Relaxed structures from a DFT study of these cases, among others:
- the reaction Al* + F* + HI(g) → AlI* + HF(g) at a top Al atom (originally bonded to 6 F) on α-AlF3(01-12) at its sixfold site
- the reaction AlI* + 2 F* → Al vacancy + AlF2I(g) at a top Al atom (originally bonded to 6 F) on α-AlF3(01-12) at its sixfold site
- the reaction Al* + 3 F* → Al vacancy + AlF3(g) at a top Al atom (originally bonded to 6 F) on α-AlF3(01-12) at its sixfold site
- the reaction Al* + 3 F* + HI(g) → Al vacancy + AlF2I(g) + HF(g) at a top Al atom (originally bonded to 6 F) on α-AlF3(01-12) at its sixfold site
- the vacancy left by removing a top Al atom (originally bonded to 6 F) and 3 F on α-AlF3(01-12) at its sixfold site
- the etch reaction AlF3(s) + HI(g) → AlF2I(g) + HF(g) of bulk AlF3 (R-3c)
- gaseous AlF2I
- the reaction Al* + F* + SiI4(g) → AlI* + SiFI3(g) at a top Al atom (originally bonded to 6 F) on α-AlF3(01-12) at its sixfold site

They can include metastable forms and reference structures, such as a clean host or a free molecule. Learned potentials proposed many of the starting structures, and made any amorphous part.

A slab (Al48F143I), relaxed in r2SCAN+rVV10 with the first 56 atoms held:
192
Lattice="13.872 0 0 0.5614 13.8607 0 0 0 30" pbc="T T F"
F 6.68 0.451 6
F 13.616 0.451 6.001
F 3.353 3.916 6
F 10.285 3.914 6.001
F 6.958 7.379 6.001
F 13.898 7.383 6
F 3.633 10.847 6
F 10.57 10.849 6
F 1.965 0.369 7.363
F 8.901 0.369 7.363
F 3.991 1.794 7.396
F 10.927 1.794 7.397
F 5.574 3.834 7.363
F 12.509 3.834 7.362
F 0.663 5.26 7.395
F 7.6 5.259 7.396
F 2.246 7.3 7.363
F 9.181 7.299 7.362
F 4.272 8.725 7.396
F 11.207 8.725 7.395
F 5.854 10.765 7.363
F 12.791 10.765 7.363
F 0.944 12.19 7.396
F 7.88 12.19 7.396
Al 0.153 0.141 7.579
Al 7.089 0.141 7.579
Al 3.762 3.606 7.579
Al 10.697 3.606 7.58
Al 0.434 7.072 7.579
Al 7.37 7.071 7.579
Al 4.042 10.536 7.579
Al 10.978 10.537 7.579
Al 3.605 0.18 7.966
Al 10.541 0.18 7.967
Al 0.277 3.646 7.966
Al 7.214 3.645 7.967
Al 3.886 7.111 7.966
Al 10.822 7.111 7.965
Al 0.559 10.576 7.966
Al 7.494 10.576 7.966
F 6.93 1.913 8.076
F 13.866 1.913 8.076
F 2.002 3.298 8.083
F 8.938 3.297 8.086
F 3.603 5.378 8.076
F 10.539 5.378 8.075
F 5.611 6.763 8.085
F 12.546 6.763 8.082
F 7.211 8.843 8.075
F 14.147 8.843 8.077
F 2.283 10.227 8.084
F 9.219 10.228 8.083
F 3.883 12.308 8.076
F 10.819 12.308 8.077
F 5.891 13.693 8.084
F 12.827 13.693 8.084
F 4.138 3.339 9.424
F 11.075 3.34 9.426
F 0.812 6.805 9.424
F 7.748 6.806 9.424
F 4.42 10.27 9.424
F 11.357 10.267 9.422
F 1.094 13.734 9.423
F 8.028 13.735 9.425
F 3.295 0.602 9.616
F 10.229 0.605 9.615
F 6.904 4.068 9.616
F 13.84 4.067 9.616
F 3.575 7.533 9.616
F 10.511 7.532 9.615
F 7.183 10.997 9.616
F 14.12 10.998 9.617
F 5.459 0.597 10.882
F 12.396 0.596 10.876
F 0.671 2.014 10.883
F 7.604 2.014 10.886
F 2.13 4.062 10.882
F 9.067 4.062 10.886
F 4.276 5.48 10.883
F 11.214 5.48 10.882
F 5.739 7.528 10.879
F 12.675 7.527 10.88
F 0.949 8.945 10.885
F 7.886 8.945 10.885
F 2.411 10.992 10.882
F 9.347 10.991 10.879
F 4.559 12.41 10.884
F 11.494 12.409 10.876
Al 0.275 0.275 11.14
Al 7.21 0.275 11.145
Al 3.882 3.74 11.142
Al 10.82 3.74 11.146
Al 0.554 7.205 11.142
Al 7.49 7.206 11.142
Al 4.164 10.671 11.143
Al 11.099 10.67 11.139
Al 10.682 0.277 11.348
Al 3.746 0.278 11.353
Al 0.418 3.743 11.355
Al 7.352 3.744 11.352
Al 4.026 7.209 11.353
Al 10.962 7.207 11.352
Al 0.698 10.674 11.354
Al 7.635 10.674 11.354
F 3.494 2.041 11.615
F 10.432 2.04 11.614
F 5.598 3.419 11.609
F 12.538 3.417 11.611
F 7.102 5.508 11.613
F 14.039 5.506 11.615
F 2.272 6.885 11.611
F 9.208 6.885 11.612
F 3.776 8.972 11.615
F 10.712 8.972 11.614
F 5.881 10.349 11.613
F 12.816 10.351 11.612
F 7.384 12.436 11.615
F 14.32 12.438 11.615
F 2.554 13.814 11.611
F 9.49 13.813 11.608
F 6.905 0.731 12.884
F 13.842 0.74 12.877
F 3.576 4.204 12.879
F 10.528 4.208 12.883
F 7.184 7.673 12.878
F 14.121 7.668 12.879
F 3.859 11.134 12.88
F 10.792 11.135 12.876
F 4.139 0.005 13.071
F 0.802 3.469 13.076
F 7.734 3.469 13.068
F 4.416 6.936 13.071
F 11.351 6.934 13.071
F 1.085 10.404 13.074
F 8.026 10.407 13.074
F 11.64 13.853 13.061
F 2.123 0.627 14.411
F 9.066 0.631 14.374
F 4.268 2.139 14.412
F 11.195 2.128 14.363
F 5.726 4.093 14.42
F 12.665 4.077 14.444
F 0.935 5.601 14.415
F 7.866 5.608 14.401
F 2.401 7.555 14.417
F 9.336 7.555 14.421
F 4.545 9.071 14.413
F 11.481 9.068 14.4
F 6.011 11.023 14.422
F 12.943 11.023 14.424
F 1.217 12.536 14.419
F 8.162 12.539 14.428
Al 0.382 0.412 14.526
Al 7.316 0.414 14.538
Al 3.985 3.876 14.528
Al 10.922 3.874 14.54
Al 0.658 7.339 14.529
Al 7.593 7.343 14.528
Al 4.267 10.807 14.53
Al 11.202 10.803 14.523
Al 3.887 0.394 14.915
Al 10.816 0.4 14.9
Al 0.56 3.856 14.925
Al 7.489 3.864 14.912
Al 4.164 7.324 14.916
Al 11.101 7.324 14.915
Al 0.837 10.788 14.919
Al 7.775 10.791 14.921
F 5.686 0.091 15.103
F 12.614 0.089 15.08
F 0.255 2.052 15.14
F 7.192 2.061 15.13
F 2.359 3.55 15.097
F 9.284 3.566 15.068
F 3.859 5.523 15.13
F 10.8 5.524 15.136
F 5.964 7.023 15.1
F 12.902 7.02 15.097
F 0.535 8.987 15.131
F 7.472 8.989 15.131
F 2.638 10.487 15.1
F 9.578 10.488 15.103
F 4.142 12.454 15.13
F 11.075 12.462 15.115
F 3.586 0.816 16.492
F 0.286 4.28 16.506
F 7.203 4.289 16.491
F 3.87 7.744 16.495
F 10.817 7.761 16.491
F 0.537 11.209 16.497
F 7.482 11.205 16.501
I 10.36 1.067 17.321
